Simulation summary

compound; symmetry; theory; density of states within about 0.2 eV of the Fermi energy [states/eV per atom]; mean magnitude of the group velocity on the Fermi surface [10⁵ m/s]; spin polarisation in the vicinity of the Fermi level [%]; G_VRH [GPa]; Hill-averaged Young's modulus [GPa]; single-crystal elastic constant C11 [GPa]
Mo-Pt compound MoPt3; Pm-3m, no. 221; PBEsol; 1.129; 3.011; 14.73; 111.3; 294.6; 387.1